With DFT-PBE, we obtain for a neutral Co(Si) center (next to 4 Ni) in CoNi3Si8 in Pmmm (supercell size: 24 atoms) an average outward breathing displacement of the defect's nearest neighbours of 0.159 angstrom and a maximum atomic displacement in the host lattice of 0.252 angstrom.
With DFT-PBEsol, we obtain for a neutral Va(I) center in CdHgPI in Pmm2 (supercell size: 32 atoms) an average outward breathing displacement of the defect's nearest neighbours of 0.223 angstrom and a maximum atomic displacement in the host lattice of 0.298 angstrom.
Calculations on a neutral Va(Nb) center (site 1 of 2) in ordered Hf1.5Zr0.5NbN3 in P3m1 (supercell size: 36 atoms) with DFT-PBE yield an average outward breathing displacement of the defect's nearest neighbours of 0.019 angstrom and a maximum atomic displacement in the host lattice of 0.090 angstrom.
With rev-vdW-DF2, we obtain for a neutral Te vacancy in PtTe in R-3m (28-atom cell) an average outward breathing displacement of the defect's nearest neighbours of -0.012 angstrom and a maximum atomic displacement in the host lattice of 0.206 angstrom.
With DFT-PBE, we obtain for a neutral Ca-on-Mg antisite in CaMg2As2 in P-3m1 (30-atom cell) an average outward breathing displacement of the defect's nearest neighbours of 0.114 angstrom and a maximum atomic displacement in the host lattice of 0.128 angstrom.
Calculations on a neutral Va(O) center (next to 1 Hf and 1 Ti) in ordered PbHf0.5Ti0.5O3 in Pmm2 (supercell size: 40 atoms) with DFT-PBEsol yield an average outward breathing displacement of the defect's nearest neighbours of 0.117 angstrom and a maximum atomic displacement in the host lattice of 0.209 angstrom.
Calculations on a neutral Va(O) center (site 4 of 4) in ordered Hf0.25Zr0.5Ti0.25O2 in Cmm2 (supercell size: 24 atoms) with DFT-PBEsol yield an average outward breathing displacement of the defect's nearest neighbours of 0.119 angstrom and a maximum atomic displacement in the host lattice of 0.149 angstrom.
Calculations on a neutral Mo(W) center in ordered W0.5Mo0.5S0.5Te1.5 in P3m1 (supercell size: 24 atoms) with rev-vdW-DF2 yield an average outward breathing displacement of the defect's nearest neighbours of 0.002 angstrom and a maximum atomic displacement in the host lattice of 0.012 angstrom.
With DFT-PBEsol, we obtain for a neutral Va(W) center (next to 4 Ge and 6 Si) in WGeSi in Cmmm (supercell size: 36 atoms) an average outward breathing displacement of the defect's nearest neighbours of -0.052 angstrom and a maximum atomic displacement in the host lattice of 0.104 angstrom.
With DFT-PBE, we obtain for a neutral Va(In) center in In in I4/mmm (supercell size: 27 atoms) an average outward breathing displacement of the defect's nearest neighbours of -0.054 angstrom and a maximum atomic displacement in the host lattice of 0.151 angstrom.
Calculations on a neutral Al(P) center (next to 4 Ga) in ordered Ga2.5Al0.5N2P in P3m1 (supercell size: 36 atoms) with DFT-PBE yield an average outward breathing displacement of the defect's nearest neighbours of 0.051 angstrom and a maximum atomic displacement in the host lattice of 0.202 angstrom.
Calculations on a neutral Mo vacancy in MoVSTe3 in P3m1 (24-atom cell) with PBE+D3(BJ) yield an average outward breathing displacement of the defect's nearest neighbours of -0.095 angstrom and a maximum atomic displacement in the host lattice of 0.107 angstrom.
Calculations on a neutral Va(Mn) center in beta-MnO2 (supercell size: 24 atoms) with DFT-PBEsol yield an average outward breathing displacement of the defect's nearest neighbours of 0.124 angstrom and a maximum atomic displacement in the host lattice of 0.176 angstrom.
With DFT-PBEsol, we obtain for a neutral Va(Ti) center (next to 10 Al and 2 Ti) in Ti2NbAl5 in Pmm2 (supercell size: 32 atoms) an average outward breathing displacement of the defect's nearest neighbours of -0.021 angstrom and a maximum atomic displacement in the host lattice of 0.095 angstrom.
Calculations on a neutral Va(Y) center (site 1 of 2) in ordered YTa0.5Nb0.5O4 in C2 (supercell size: 24 atoms) with DFT (r2SCAN) yield an average outward breathing displacement of the defect's nearest neighbours of 0.163 angstrom and a maximum atomic displacement in the host lattice of 0.317 angstrom.
Calculations on a neutral Al(Ti) center (next to 2 Al, 3 As, 6 Pt and 4 Ti) in Ti2Pt2AlAs in Pmn21 (supercell size: 24 atoms) with DFT-PBEsol yield an average outward breathing displacement of the defect's nearest neighbours of 0.006 angstrom and a maximum atomic displacement in the host lattice of 0.177 angstrom.
Calculations on a neutral V vacancy in Ti3V2Si3 in P63/mcm (32-atom cell) with DFT (r2SCAN) yield an average outward breathing displacement of the defect's nearest neighbours of -0.036 angstrom and a maximum atomic displacement in the host lattice of 0.041 angstrom.
Calculations on a neutral Sn(Si) center (site 1 of 4) in ordered Sn0.1Si0.4Ge0.5 in Imm2 (supercell size: 30 atoms) with DFT-PBEsol yield an average outward breathing displacement of the defect's nearest neighbours of 0.167 angstrom and a maximum atomic displacement in the host lattice of 0.183 angstrom.
With rVV10, we obtain for a neutral Va(S) center (site 2 of 3) in ordered WS0.75Te1.25 in P3m1 (supercell size: 48 atoms) an average outward breathing displacement of the defect's nearest neighbours of -0.059 angstrom and a maximum atomic displacement in the host lattice of 0.060 angstrom.
With DFT (r2SCAN), we obtain for a neutral Va(Na) center in NaTh3 in Pm-3m (supercell size: 32 atoms) an average outward breathing displacement of the defect's nearest neighbours of -0.071 angstrom and a maximum atomic displacement in the host lattice of 0.071 angstrom.
With DFT-PBE, we obtain for a neutral Al-on-Ga antisite (site 6 of 6) in InGa6AlN8 in Cm (32-atom cell) an average outward breathing displacement of the defect's nearest neighbours of -0.051 angstrom and a maximum atomic displacement in the host lattice of 0.060 angstrom.
With DFT-PBEsol, we obtain for a neutral Sb(As) center in ordered InP0.5As0.25Sb0.25 in P-4m2 (32-atom simulation cell, -0.75% equibiaxial strain parallel to (001)) an average outward breathing displacement of the defect's nearest neighbours of 0.123 angstrom and a maximum atomic displacement in the host lattice of 0.124 angstrom.
Calculations on a neutral Ge vacancy (site 5 of 11) in PbGe11 in P3m1 (48-atom cell) with DFT (r2SCAN) yield an average outward breathing displacement of the defect's nearest neighbours of -0.165 angstrom and a maximum atomic displacement in the host lattice of 0.412 angstrom.
Calculations on a neutral Va(Ga) center (site 2 of 3) in In4Ga3As4Sb3 in P1 (supercell size: 28 atoms) with DFT-PBEsol yield an average outward breathing displacement of the defect's nearest neighbours of -0.301 angstrom and a maximum atomic displacement in the host lattice of 0.640 angstrom.